DFT results

We ran r²SCAN+rVV10 on a free-standing (11-20) film of 10 cation layers cut from wurtzite (P63mc) AlN (with 3 H2O taken up on each face per 27 Å² cell) (remark: not checked against measurements) and found that its effective coordination number (ECN) in cation layer 1 from the surface, top and bottom averaged is 3.8, its effective coordination number (ECN) in cation layer 2 from the surface, top and bottom averaged is 3.9, its effective coordination number (ECN) in cation layer 3 from the surface, top and bottom averaged is 4.0, its effective coordination number (ECN) in cation layer 4 from the surface, top and bottom averaged is 4.0 and its effective coordination number (ECN) in cation layer 5 from the surface, top and bottom averaged is 4.0.
When an isolated slab with 8 metal-atom layers built from bulk P42/nmc HfO2 in the (112) orientation (indexing cell 3.6 Å × 3.6 Å × 5.2 Å, O-to-NH substitution density of 3 per 36 Å² per side) is calculated with r²SCAN+rVV10 (remark: not checked against measurements), the effective coordination number (ECN) in cation layer 1 from the surface, top and bottom averaged is 5.5, the effective coordination number (ECN) in cation layer 2 from the surface, top and bottom averaged is 6.2, the effective coordination number (ECN) in cation layer 3 from the surface, top and bottom averaged is 6.7 and the effective coordination number (ECN) in cation layer 4 from the surface, top and bottom averaged is 6.5.
When an antipolar Pbca ZrO2 (210) slab in vacuum (8 cation layers) (pristine surface, indexed using lattice parameters 10.1, 5.3 and 5.1 Å) is calculated with r²SCAN+rVV10 (remark: not checked against measurements), the effective coordination number (ECN) in cation layer 1 from the surface, top and bottom averaged is 5.3, the effective coordination number (ECN) in cation layer 2 from the surface, top and bottom averaged is 6.7, the effective coordination number (ECN) in cation layer 3 from the surface, top and bottom averaged is 6.9 and the effective coordination number (ECN) in cation layer 4 from the surface, top and bottom averaged is 6.8.
When a freestanding Hf0.5Zr0.5O2 membrane with (-101) faces and 6 cation layers, derived from the monoclinic P21/c polymorph (bare, with alternating planes of hafnium and zirconium) is calculated with r²SCAN+rVV10 (remark: not checked against measurements), the effective coordination number (ECN) in cation layer 1 from the surface, top and bottom averaged is 4.8, the effective coordination number (ECN) in cation layer 2 from the surface, top and bottom averaged is 6.8 and the effective coordination number (ECN) in cation layer 3 from the surface, top and bottom averaged is 7.0.